Simulation summary

Calculations on a free-standing (001) film of 6 cation layers cut from monoclinic (P21/c) HfO2 (2×1 cell, bare, doped with 1 Ta for Hf and 1 N for O per 53 Å² cell, dopants in the middle layers) with one-shot HSE06 on r2SCAN+rVV10 orbitals and geometries (remark: not checked against measurements) yield a solution energy for uptake of monoclinic TaON and release of monoclinic HfO2 of 0.570 eV per Ta.
Calculations on an isolated slab with 6 metal-atom layers built from bulk P42/nmc ZrO2 in the (101) orientation (indexed on a 3.6 × 3.6 × 5.2 Å cell, bare, doped with 1 Ta for Zr and 1 N for O per 45 Å² cell, dopants in the outermost cation layer) with PBEsol on r2SCAN+rVV10 geometries (remark: not checked against measurements) yield a solution energy for uptake of monoclinic TaON and release of monoclinic ZrO2 of 0.401 eV per Ta and a doping-induced change in the vacuum level difference (dopant-side surface minus opposite surface) of -0.09 eV.